DFT results

Crystal  Symmetry  Case  Functional  Remark  Result
argutite (GeO2)  -  Rh substitutional on Ge (RhGe)  HSE06  -  300 K emission peak width (FWHM) for capture of a VBM hole by the -1 charge state 0.61 eV
normal spinel MgAl2O4  -  Ba substitutional on Al (BaAl)  DD-RSH-CAM  a lower state may be missing; this method missed its lab check on levels  emission bandwidth at 300 K for electron capture by a center of charge 0 0.78 eV
rhombohedral BaTiO3  R3m  Mn on Ti's site  DD-RSH-CAM  this method missed its lab check on levels  emission bandwidth at 300 K for electron capture by a center of charge -1 0.92 eV
macedonite (lead titanate)  -  Er dopant on a Pb site  HSE06  this method missed its lab check on levels  300 K emission peak width (FWHM) for capture of a VBM hole by the 0 charge state 0.64 eV
triclinic Ge4Se3S  #2  Sn substitutional on Se (SnSe), atomically ordered alloy, substitution at the 2i Wyckoff site, 3 neighbouring Ge atoms, average site–Ge distance 2.57 Å  DD-RSH-CAM  a charge may not be stable; a lower state may be missing  300 K emission peak width (FWHM) for capture of a VBM hole by the -1 charge state 0.24 eV
alpha-CaF2  -  Co at an interstitial site (Co_i)  HSE06  a lower state may be missing; this method missed its lab check on levels  300 K emission peak width (FWHM) for capture of a VBM hole by the +1 charge state 0.82 eV
anosovite-type Ta3N5  -  vanadium substitutional on Ta, Wyckoff position 8f, coordinated by 6 N at 2.09 Å on average  HSE06  this method missed its lab check on levels  300 K emission peak width (FWHM) for capture of a VBM hole by the -1 charge state 0.55 eV
cubic Ga3AlP4  #215  Co substitutional on Al (CoAl), ordered phase of the alloy  HSE06  this method missed its lab check on levels  emission bandwidth at 300 K for electron capture by a center of charge 0 0.23 eV
MgZnSe2  P-4m2  P on Se's site, an ordered alloy  HSE06  not checked against measurements  emission bandwidth at 300 K for electron capture by a center of charge 0 0.41 eV
alpha-TeO2  #92  Pd at an interstitial site (Pd_i)  DD-RSH-CAM  a lower state may be missing; this method missed its lab check on levels  300 K emission peak width (FWHM) for capture of a VBM hole by the 0 charge state 0.72 eV
bixbyite In2O3  Ia-3  interstitial Cu  DD-RSH-CAM  a lower state may be missing; this method missed its lab check on levels  emission bandwidth at 300 K for electron capture by a center of charge +3 0.68 eV
cubic Al8SbAs7  #216  Mo substitutional on Al (MoAl), ordered-alloy host, Wyckoff position 16e, coordinated by 3 As and 1 Sb (mean bond length 2.49 Å)  DD-RSH-CAM  -  300 K emission peak width (FWHM) for capture of a VBM hole by the 0 charge state 0.27 eV
zinc blende ZnS  -  Co substitutional on Zn (CoZn)  HSE06  this method missed its lab check on levels  300 K emission peak width (FWHM) for capture of a VBM hole by the -1 charge state 0.30 eV
cubic La2O3  #206  W substitutional on La (WLa), Wyckoff 24d, CN = 6 (O), d_avg = 2.45 Å  DD-RSH-CAM  -  300 K emission peak width (FWHM) for capture of a VBM hole by the +2 charge state 0.76 eV
cubic Sc2O3  #206  Au substitutional on Sc (AuSc), Wyckoff 24d, CN = 6 (O), d_avg = 2.12 Å  DD-RSH-CAM  -  300 K emission peak width (FWHM) for capture of a VBM hole by the -1 charge state 0.78 eV